Simulation summary

We ran ωB97M-V//ωB97X-D3(BJ) on gaseous TiF2(NH2) (name: amidodifluorotitanium) and found that its Ti 3d share of the orbital emptied by vertical ionization is 75 %, its Ti 4s share of the orbital emptied by vertical ionization is 16 %, its share of the orbital emptied by vertical ionization that lies outside the free atoms' occupied shells is 5 % and its root-mean-square radius of the orbital emptied by vertical ionization is 1.2 Å.
We ran ωB97M-V//ωB97X-D3(BJ) on gaseous Ti(NMe2)(OH)2 (name: (dimethylamido)dihydroxotitanium) and found that its Ti 3d share of the orbital emptied by vertical ionization is 77 %, its Ti 4s share of the orbital emptied by vertical ionization is 16 %, its share of the orbital emptied by vertical ionization that lies outside the free atoms' occupied shells is 5 % and its root-mean-square radius of the orbital emptied by vertical ionization is 1.2 Å.
When gaseous Ti(NMe2)(OH) (name: (dimethylamido)(hydroxo)titanium) is calculated with ωB97M-V//ωB97X-D3(BJ), the Ti 3d share of the orbital emptied by vertical ionization is 49 %, the Ti 4s share of the orbital emptied by vertical ionization is 45 %, the share of the orbital emptied by vertical ionization that lies outside the free atoms' occupied shells is 4 % and the root-mean-square radius of the orbital emptied by vertical ionization is 1.6 Å.
When gaseous TiCl(OEt) (name: chloro(ethoxo)titanium) is calculated with ωB97M-V//ωB97X-D3(BJ), the Ti 3d share of the orbital emptied by vertical ionization is 52 %, the Ti 4s share of the orbital emptied by vertical ionization is 43 % and the root-mean-square radius of the orbital emptied by vertical ionization is 1.5 Å.
When gaseous TiCl2I (name: dichloroiodotitanium) is calculated with ωB97M-V//ωB97X-D3(BJ), the Ti 3d share of the orbital emptied by vertical ionization is 81 %, the Ti 4s share of the orbital emptied by vertical ionization is 9 %, the share of the orbital emptied by vertical ionization that lies outside the free atoms' occupied shells is 6 % and the root-mean-square radius of the orbital emptied by vertical ionization is 1.1 Å.
When gaseous TiCp(NH2) (name: amido(cyclopentadienyl)titanium) is calculated with ωB97M-V//ωB97X-D3(BJ), the Ti 3d share of the orbital emptied by vertical ionization is 64 %, the Ti 4s share of the orbital emptied by vertical ionization is 28 % and the root-mean-square radius of the orbital emptied by vertical ionization is 1.5 Å.